Q: What does PET-MAD-S 1.6 (machine-learned potential) give for an intermetallic NbPd(1 0 1) slab (space group P4/mmm, tetragonal) (6.9 Å thick film)?
A: The surface energy is 2.23 J/m2.

Task: estimate the PET-OMAD-S (machine-learned potential) result for a (0 1 0) slab of iridium sulfide (Ir2S3) (space group Pbcn, orthorhombic) (12.0 Å thick film).
Answer: surface energy 1.45 J/m2

Task: estimate the MACE-MPA-0 (machine-learned potential) result for an intermetallic Fe4NiAl5(1 1 0) slab (space group P4/mmm, tetragonal) (4.0 Å thick film).
Answer: surface energy 1.64 J/m2

Q: What does DFT (r2SCAN) give for an intermetallic MgIn2(10-10) slab (space group P-62m, hexagonal) (19.4 Å thick film)?
A: The surface energy is 0.51 J/m2.

Q: What does DFT (LDA) give for an intermetallic Au2AgZn(11-20) slab (space group R-3m, rhombohedral) (8.6 Å thick film) (remark: doubtful: it includes the strain energy of another functional's geometry)?
A: The surface energy is 1.64 J/m2.

Task: estimate the MACE-MPA-0 (machine-learned potential) result for the (100) surface of RuCo2Cu (space group I-4m2) (7.0 Å film).
Answer: surface energy 2.13 J/m2

Task: estimate the DFT-PBEsol result for a CaH2PbO2Br2(0 1 0) slab (space group Cm, monoclinic) (7.8 Å thick film).
Answer: surface energy 0.36 J/m2

Task: estimate the PET-OMat-S (machine-learned potential) result for an intermetallic Fe3Co2Ni(11-20) slab (space group P3m1, trigonal) (4.9 Å thick film) (remark: not the ground state).
Answer: surface energy 2.40 J/m2

Q: What does BEEF-vdW give for a GeO2(0 1 0) slab (space group Pna21, orthorhombic) (14.3 Å thick film) (remark: doubtful: it includes the strain energy of another functional's geometry)?
A: The surface energy is 1.32 J/m2.

Q: What does hybrid DFT (HSE06) give for the (010) surface of Ti2WCo3Ge3 (space group Amm2) (20.9 Å film) (remark: doubtful: it includes the strain energy of another functional's geometry)?
A: The surface energy is 1.86 J/m2.

Task: estimate the DFT-PBEsol result for an ordered ZrIn0.5Al0.5(1 0 0) slab (space group I-4m2, tetragonal) (8.3 Å thick film).
Answer: surface energy 1.71 J/m2

Q: What does PET-OMat-S (machine-learned potential) give for a (10-10) slab of manganese gallium germanide (Mn2Ga2Ge) (space group P-3m1, trigonal) (3.5 Å thick film)?
A: The surface energy is 1.37 J/m2.

Q: What does hybrid DFT (HSE06) give for an intermetallic ScZr3Ru4(10-10) slab (space group R-3m, rhombohedral) (3.9 Å thick film) (remark: doubtful: it includes the strain energy of another functional's geometry)?
A: The surface energy is 2.62 J/m2.

Task: estimate the DFT (r2SCAN) result for an intermetallic Ta3Mo(1 0 0) slab (space group I4/mmm, tetragonal) (9.2 Å thick film).
Answer: surface energy 2.65 J/m2

Task: estimate the PET-OMat-S (machine-learned potential) result for a (11-20) slab of cesium gold arsenide (Cs5AuAs2) (space group R-3m, rhombohedral) (9.2 Å thick film).
Answer: surface energy 0.18 J/m2

Task: estimate the PET-OMAD-S (machine-learned potential) result for the (110) surface of Ti8Ir2Ga (space group C2/m) (8.2 Å film).
Answer: surface energy 2.14 J/m2